cobalt nickel silicide Co3NiSi4 (P21, no. 4), (100) surface plane, 8.9 Å film by r²SCAN (remark: doubtful: it includes the strain energy of another functional's geometry) => surface energy 2.45 J/m²
Ni-Cu-Sn compound Ni2CuSn (Ama2, no. 40), (100) surface plane, 4.2 Å film by PET-OMat-S (machine-learned potential) => surface energy 1.16 J/m²
GeSi2N4 (P21/m), (010) surface, 4.4 Å film by revPBE+D3 (remark: doubtful: it includes the strain energy of another functional's geometry) => surface energy 2.80 J/m²
C1 Si3 (R3m, no. 160), (11-20) surface plane, 9.9 Å film by PBEsol => surface energy 0.97 J/m²
TiSnSe4 (Imma), (110) surface, 10.4 Å film by PBE (remark: doubtful: it includes the strain energy of another functional's geometry) => surface energy 0.17 J/m²
As4 In5 P1 (I-4, no. 82), (100) surface plane, 14.3 Å film by PBEsol => surface energy 0.79 J/m²
hafnium zirconium nitride HfZrN2 (P4/mmm, no. 123), (110) surface plane, 9.1 Å film by PBE => surface energy 1.46 J/m²
silver bismuth oxide AgBiO2 (C2/m, no. 12), (010) surface plane, 8.8 Å film by PBE+D3(BJ) (remark: doubtful: it includes the strain energy of another functional's geometry) => surface energy 0.53 J/m²
rock-salt ScS (Fm-3m, no. 225), (110) surface plane, 5.5 Å film by r²SCAN => surface energy 1.10 J/m²
tantalum oxide Ta2O5 (Pmmn, no. 59), (010) surface plane, 19.7 Å film by optB86b-vdW (remark: doubtful: it includes the strain energy of another functional's geometry) => surface energy 0.93 J/m²
O4 Si1 Sn1 (P-421m, no. 113), (100) surface plane, 4.5 Å film by RPBE (remark: doubtful: it includes the strain energy of another functional's geometry) => surface energy 0.11 J/m²
MnCoNi2B2 (Fmm2), (110) surface, 5.4 Å film by MACE-MPA-0 (machine-learned potential) => surface energy 2.57 J/m²
Ti-Ta-Al compound TiTaAl4 (Amm2, no. 38), (010) surface plane, 9.7 Å film by r²SCAN => surface energy 1.94 J/m²
barium tantalum sulfide BaTaS3 (P63/mmc, no. 194), (10-10) surface plane, 17.7 Å film by PBEsol => surface energy 0.30 J/m²
Ge1 Hf1 O4 (I41/a, no. 88), (001) surface plane, 5.3 Å film by PBE => surface energy 0.86 J/m²
RuIr (P4/mmm), (110) surface, 11.4 Å film by PBEsol => surface energy 3.51 J/m²
Cu-Zn compound Cu4Zn (I4/m, no. 87), (110) surface plane, 12.3 Å film by PET-MAD-S 1.6 (machine-learned potential) => surface energy 1.93 J/m²
theta-Al2O3 (C2/m), (001) surface, 22.0 Å film by MACE-MPA-0 (machine-learned potential) => surface energy 1.35 J/m² [experiment: Al2O3 (phase not stated): mean surface energy = 0.905 J/m² (face)]
W2B (I4/mcm), (101) surface, 9.1 Å film by SevenNet-l3i5 (machine-learned potential) => surface energy 3.71 J/m²
TiSiGe (P2/c), (001) surface, 9.0 Å film by r²SCAN => surface energy 1.69 J/m²
yttrium scandium indium nitride YSc2In2N5 (Imm2, no. 44), (010) surface plane, 9.2 Å film by PET-MAD-S 1.6 (machine-learned potential) => surface energy 1.10 J/m²
Pd-Au compound PdAu (Pm-3m, no. 221), (110) surface plane, 9.1 Å film by rev-vdW-DF2 (remark: doubtful: it includes the strain energy of another functional's geometry) => surface energy 1.49 J/m²
Ag2CuAl (I-4m2), (100) surface, 3.8 Å film by EAM (force field) => surface energy 1.17 J/m²
molybdenum boride MoB4 (Immm, no. 71), (110) surface plane, 10.1 Å film by revPBE (remark: doubtful: it includes the strain energy of another functional's geometry) => surface energy 1.85 J/m²
hcp Fe (P63/mmc, no. 194), (10-11) surface plane, 9.3 Å film by PET-OMAD-S (machine-learned potential) => surface energy 3.18 J/m² [experiment: Fe (δ, Im-3m): mean surface energy = 2.22 J/m² (high temperature, near melting point)]
O2 Si1 (Pna21, no. 33), (010) surface plane, 10.7 Å film by MACE-MPA-0 (machine-learned potential) => surface energy 1.88 J/m² [experiment: O2 Si1 (phase not stated): mean surface energy = 0.307 J/m² (silica)]
chalcopyrite BeSnAs2 (I-42d, no. 122), (110) surface plane, 15.8 Å film by PET-MAD-S 1.6 (machine-learned potential) => surface energy 0.84 J/m²
TiO2 (Pnma), (010) surface, 5.7 Å film by PET-OMAD-S (machine-learned potential) => surface energy 0.30 J/m² [experiment: TiO2 (rutile, P42/mnm): mean surface energy = 2.2 J/m² (anhydrous surface)]
C1 Ge3 Si2 Sn2 (Cm, no. 8), (010) surface plane, 7.8 Å film by PBE => surface energy 0.39 J/m²
wurtzite MgO (P63mc), (11-20) surface, 9.9 Å film by rev-vdW-DF2 (remark: doubtful: it includes the strain energy of another functional's geometry) => surface energy 1.53 J/m² [experiment: MgO (phase not stated): surface energy = 1.2 J/m² (single crystal, 77 K, approximate mean effective surface energy to initiate cleavage, pre-cracked and tested at -196 C, double-cantilever beam cleavage)]
B2 CoAl, (110) surface plane, 6.0 Å film by PBE (remark: doubtful: it includes the strain energy of another functional's geometry) => surface energy 2.20 J/m²
zinc-blende CdS (F-43m), (110) surface, 18.6 Å film by PBE (remark: doubtful: it includes the strain energy of another functional's geometry) => surface energy 0.36 J/m²